Simulation summary

* H-transfer step from adsorbed CHC to the Mo(111) surface, CHC* → C2* + H*: rev-vdW-DF2 (remark: this method missed its lab check) barrier height from the adsorbed reactant to the transition state 0.45 eV
* the reaction Rh(CH2CHCH2)2* → Rh(CH2CHCH2)* + CH2CHCH2* on Rh(111): RPBE//rev-vdW-DF2 barrier height from the adsorbed reactant to the transition state 0.25 eV
* C–C bond cleavage (C2* → 2 C*) on the Al-terminated (100) surface of RuAl: RPBE//rev-vdW-DF2 barrier height from the adsorbed reactant to the transition state 2.50 eV
* conversion of cyclo[C(CH3)(SiCl)CHCHCHCH]* to cyclo[C(CH3)(Si)CHCHCHCH]* + Cl* over PtSi(011) (Si-terminated, axes chosen so that b < a < c): r²SCAN+rVV10//rev-vdW-DF2 (remark: the same calculation in rev-vdW-DF2 missed its lab check; the surface itself rearranges) barrier height from the adsorbed reactant to the transition state 0.31 eV
* reaction Ti(CH2)(CH3)Cp2* → Ti(CH3)Cp2* + CH2* on Si-terminated C54-TiSi2(111): rev-vdW-DF2 (remark: this method missed its lab check) barrier height from the adsorbed reactant to the transition state 0.70 eV
* reaction Ti(C6H6)2* → Ti(cyclo[CCHCHCHCHCH])(C6H6)* + H* on Al-terminated γ-TiAl(110): rev-vdW-DF2 (remark: this method missed its lab check; the barrier may be too low, as DFT didn't follow the whole path) barrier height from the adsorbed reactant to the transition state 0.73 eV, transition-state energy relative to the gas-phase reactant 0.00 eV
* reaction Ru(hfac)* → Ru(CF3C(O)CC(CF3)O)* + H* on Ru(0001), hfac: hexafluoroacetylacetonate: rev-vdW-DF2 (remark: this method missed its lab check) barrier height from the adsorbed reactant to the transition state 0.37 eV
* the reaction Mo(NH)F6* → Mo(HF)NF5* on Mo/N-terminated β-Mo2N(001): r²SCAN+rVV10//rev-vdW-DF2 (remark: the same calculation in rev-vdW-DF2 missed its lab check; may include the slab's own magnetism; a reactant or product has no intact minimum; further bonds break past the saddle) barrier height from the adsorbed reactant to the transition state 1.02 eV
* bond-breaking step that turns adsorbed CH3CH(CH3)CH3 into adsorbed CH3C(CH3)CH3 plus hydrogen adatom on N/Ti-terminated TiN(100): RPBE//rev-vdW-DF2 (remark: the reactant is unbound in this method, so this means little) barrier height from the adsorbed reactant to the transition state 2.02 eV
* elementary step CH2CN* + * → CH2* + CN* on Si-terminated NiSi2(111): r²SCAN+rVV10//rev-vdW-DF2 (remark: the same calculation in rev-vdW-DF2 missed its lab check) barrier height from the adsorbed reactant to the transition state 1.74 eV
* conversion of cyclo[CH(SiI2)CHCHCHCH]* to cyclo[CH(SiI)CHCHCHCH]* + I* over IrSi(011) (Si-terminated, axes chosen so that b < a < c): optB88-vdW//rev-vdW-DF2 (remark: the same calculation in rev-vdW-DF2 missed its lab check) barrier height from the adsorbed reactant to the transition state 0.11 eV
* SiF2(ads) → SiF(ads) + F(ads) on hexagonal MoSi2(10-11) (Si termination): optB88-vdW//rev-vdW-DF2 (remark: the same calculation in rev-vdW-DF2 missed its lab check) barrier height from the adsorbed reactant to the transition state 0.41 eV, transition-state energy relative to the gas-phase reactant -1.70 eV
* the reaction Ti(CH3CH(CH2)CH3)I3* → TiI3* + CH3CH(CH2)CH3* on Al-terminated Al3Ti(110): optB88-vdW//rev-vdW-DF2 (remark: the same calculation in rev-vdW-DF2 missed its lab check; the program warned about an electronic state) barrier height from the adsorbed reactant to the transition state 0.38 eV
* reaction Ni(CH2CHCH2)(Cp)* → Ni(CH2CHCH)(Cp)* + H* on Ni(111): optB88-vdW//rev-vdW-DF2 (remark: the same calculation in rev-vdW-DF2 missed its lab check; the barrier may be too low, as DFT didn't follow the whole path) barrier height from the adsorbed reactant to the transition state 0.55 eV, transition-state energy relative to the gas-phase reactant -0.48 eV
* H-transfer step from adsorbed CH2CHCH to the Co(0001) surface, CH2CHCH* → CHCHCH* + H*: r²SCAN+rVV10//rev-vdW-DF2 (remark: the same calculation in rev-vdW-DF2 missed its lab check) barrier height from the adsorbed reactant to the transition state 0.61 eV
* elementary step Si3H8* + * → SiH3SiH2* + SiH3* on Si-terminated CoSi2(111): r²SCAN+rVV10//rev-vdW-DF2 (remark: the same calculation in rev-vdW-DF2 missed its lab check; an adsorbed state has a lower form, perhaps behind a barrier) barrier height from the adsorbed reactant to the transition state 0.73 eV